Simulation summary

Within r²SCAN, TiVW₂N₂ (titanium vanadium tungsten nitride) (C222) is found to have a ΔEf of -0.72 eV per atom.